- Pt₅Cu₃ (#1): r²SCAN shortest Pt–Cu distance 2.63 Å, distance between nearest platinum atoms 2.67 Å
- Mg14CrCu (P-6m2): r²SCAN shortest Mg–Cu distance 2.99 Å, distance between nearest magnesium atoms 3.02 Å, shortest Mg–Cr distance 3.09 Å
- YCo₆Sn₆ (#191): r²SCAN shortest Co–Sn distance 2.65 Å, shortest Y–Sn distance 2.91 Å
- Rb₃Cu₂MgBr₉ (#164): r2SCAN+rVV10 shortest Cu–Br distance 2.56 Å, shortest Mg–Br distance 2.64 Å, shortest Rb–Br distance 3.64 Å
- TlUTiTe₅ (#51): r2SCAN+rVV10 shortest Ti–Te distance 2.77 Å, distance between nearest tellurium atoms 3.05 Å, shortest U–Te distance 3.07 Å, shortest Tl–Te distance 3.58 Å
- AgPdF₆ (#2): r²SCAN shortest Pd–F distance 1.91 Å, shortest Ag–F distance 2.11 Å
- ScHf₅Fe₄ (#123): r²SCAN shortest Hf–Fe distance 2.69 Å, distance between nearest scandium atoms 3.14 Å
- Cs₂Mn(AsO₄)(CO₃) (#11): r2SCAN+U shortest C–O distance 1.23 Å, shortest As–O distance 1.67 Å, shortest Mn–O distance 1.88 Å, shortest Cs–O distance 2.83 Å
- NaMnVO₄ (#63): r2SCAN+U shortest V–O distance 1.69 Å, shortest Mn–O distance 2.09 Å, shortest Na–O distance 2.23 Å
- BaCd₂Sb₂ (#164): r2SCAN+rVV10 shortest Cd–Sb distance 2.89 Å, shortest Ba–Sb distance 3.49 Å
- C₈H₇CuO₂S (#7): r2SCAN+rVV10 shortest H–C distance 1.08 Å, shortest C–O distance 1.22 Å, distance between nearest carbon atoms 1.38 Å, shortest C–S distance 1.78 Å, shortest Cu–S distance 2.21 Å
- ScHfFeRh (#99): r²SCAN shortest Hf–Fe distance 2.67 Å, shortest Sc–Fe distance 2.76 Å, shortest Hf–Rh distance 2.79 Å
- Gd6CoTe2 (P-62m): r2SCAN+rVV10 shortest Gd–Co distance 2.82 Å, shortest Gd–Te distance 3.23 Å
- Sr₃FeN₃ (#176): r²SCAN shortest Fe–N distance 1.74 Å, shortest Sr–N distance 2.63 Å
- C14H13IN2O3 (P-1): r2SCAN+rVV10 shortest C–H distance 1.08 Å, shortest O–N distance 1.26 Å, distance between nearest nitrogen atoms 1.28 Å, shortest C–O distance 1.35 Å, distance between nearest carbon atoms 1.38 Å, shortest C–N distance 1.39 Å
- FeTiWO₆ (#102): r2SCAN+U shortest W–O distance 1.90 Å, shortest Ti–O distance 1.95 Å, shortest Fe–O distance 2.08 Å
- Sr2InBiN (P4/mmm): r2SCAN+rVV10 shortest In–N distance 2.32 Å, shortest Sr–N distance 2.64 Å, shortest Sr–Bi distance 3.51 Å
- UOICl (#160): r2SCAN+rVV10 shortest U–O distance 2.27 Å, shortest U–Cl distance 2.93 Å, shortest O–I distance 3.25 Å
- VW₂Mo (#123): r²SCAN shortest V–W distance 2.70 Å, shortest W–Mo distance 2.70 Å
- CsFe₂PdBr₈ (#1): r2SCAN+U+rVV10 shortest Fe–Br distance 2.34 Å, shortest Pd–Br distance 2.59 Å, shortest Cs–Br distance 3.55 Å
- Ag2ZnIn (P4mm): r²SCAN shortest Ag–Zn distance 2.73 Å, shortest Ag–In distance 2.88 Å
- BaNi2Al3 (Cmcm): r²SCAN shortest Ni–Al distance 2.44 Å, shortest Ba–Al distance 3.32 Å
- KNa₂InCl₄ (#10): r2SCAN+rVV10 shortest Na–Cl distance 2.81 Å, shortest K–Cl distance 3.10 Å, shortest In–Cl distance 3.11 Å
- Li4BeCl6 (Cc): r²SCAN shortest Be–Cl distance 2.01 Å, shortest Li–Cl distance 2.38 Å